| crystal | space group | system | method | result |
|---|---|---|---|---|
| Mo₃NbS₄Se₄ | Pm | substitutional Sb impurity at the Se site (site 1 of 4), Sb doping level: 25% | r²SCAN+D3(BJ) | lattice constant a 5.675 Å; lattice constant b 3.207 Å; lattice constant c 13.29 Å; mean distance from the doped site to its 3 nearest neighbours 2.900 Å; change in volume per atom 3.126 % |
| TaC | - | slab model of the (001) surface, approximately 9 Å thick | PBEsol | lattice constant a 3.142 Å; mean distance to the nearest neighbour 2.124 Å; height between the outermost atoms 6.762 Å |
| PtCo | - | slab model of the (001) surface, thickness ≈ 9 Å, indexed as {10-10} in the underlying hexagonal cell | PBEsol | lattice constant a 2.674 Å; lattice constant b 4.261 Å; mean distance to the nearest neighbour 2.554 Å; height between the outermost atoms 7.284 Å |
| PbTiBa₂O₆ | P4mm | substitutional Al impurity at the Ti site, 1 of 4 replaced | PBEsol | lattice constant a 5.775 Å; lattice constant c 4.284 Å; mean distance from the doped site to its 5 nearest neighbours 1.885 Å; change in volume per atom -0.470 % |
| PbSi3C4 | P3m1 | Ta substituting for Pb, 1 in 4 | PBE | lattice constant a 3.201 Å; lattice constant c 10.93 Å; mean distance from the doped site to its 4 nearest neighbours 2.067 Å; change in volume per atom -1.620 % |
| Ga₂InP₃ | Cm | substitutional Sn impurity at the P site (next to 3 Ga and 1 In), -3.6% equibiaxial strain in (11-20) ∥ cubic {110}, replacing 1 in every 12 | PBE | lattice constant a 6.677 Å; lattice constant b 4.189 Å; lattice constant c 9.479 Å; mean distance from the doped site to its 4 nearest neighbours 2.606 Å; change in volume per atom 2.241 % |
| cubic AlAs | - | substitutional Zn impurity at the Al site, Zn doping level: 12.5% | PBE | lattice constant a 5.732 Å; mean distance from the doped site to its 4 nearest neighbours 2.470 Å; change in volume per atom -0.229 % |
| Sc₂MgS₄ | I4₁/amd | substitutional Pb impurity at the Sc site, 1 of 8 replaced | r2SCAN | lattice constant a 7.583 Å; lattice constant c 10.77 Å; mean distance from the doped site to its 6 nearest neighbours 2.768 Å; change in volume per atom 2.145 % |
| ordered WS₁.₅Se₀.₅ | P3m1 | substitutional Te impurity at the S site (site 3 of 3), 1 of 12 replaced | PBE+D3(BJ) | lattice constant a 3.202 Å; lattice constant c 12.53 Å; mean distance from the doped site to its 3 nearest neighbours 2.704 Å; change in volume per atom 3.087 % |
| ordered YSc₀.₅In₀.₅N₂ | C2/m | - | PBEsol | lattice constant a 10.92 Å; lattice constant b 3.346 Å; lattice constant c 5.808 Å |
| FeMgB₄ | P6/mmm | substitutional Mn impurity at the Mg site, 1 of 4 replaced | PBE | lattice constant a 2.994 Å; lattice constant c 6.460 Å; mean distance from the doped site to its 12 nearest neighbours 2.418 Å; change in volume per atom -2.879 % |
| ordered TiSTe₀.₂₅Se₀.₇₅ | P3m1 | - | PBE+D3(BJ) | lattice constant a 6.863 Å; lattice constant c 5.895 Å; density 4.724 g/cm³; mean distance to the nearest neighbour 2.462 Å; mean spacing of the layers 5.895 Å |